DFT results

Crystal & System & Functional & Remark & Reaction energy ΔE for taking up the ligand [eV] \\
\hline
glassy GaF$_{3}$ & reaction Ga(Me2amd)* + F* + H(Me2amd)(g) → Ga(Me2amd)2* + HF(g) (Me2amd = N,N'-dimethylacetamidinate) at a top Ga atom (originally bonded to 5 F), 1.39 nm² slab cell & RPBE//r2SCAN+rVV10 & not checked against measurements; one site of one small amorphous model & 1.24 \\
fluorinated m-HfO$_{2}$($\bar{1}$11) with 18.3 F/nm² & reaction Hf* + F* + HCl(g) → HfCl* + HF(g) at a top Hf atom (originally bonded to 6 F; already out on the surface, 6.3 Å from its lattice site), on a reconstructed surface, cell area 1.31 nm² & RPBE//r2SCAN+rVV10 & not checked against measurements; the surface has many rebuilt forms, and lower ones may exist; the surface is metastable, as it has a lower form & 0.31 \\
Y$_{2}$O$_{3}$ (bixbyite), (111) surface, no adsorbates & reaction Y(OCH3)* + CH3OH(g) → Y(OCH3)2* + H* (on O) at a top Y atom (originally bonded to 5 O), 1.94 nm² slab cell & HSE06-D3(BJ)//r2SCAN+rVV10 & not checked against measurements; a state may be metastable & -1.69 \\
bare α-Al2O3(0001) & reaction AlCl3* + DME(g) → AlCl3(DME)* (DME = 1,2-dimethoxyethane) at a top Al atom (originally bonded to 3 O), 1.37 nm² cell & RPBE//r2SCAN+rVV10 & not checked against measurements; a state may be metastable & 1.93 \\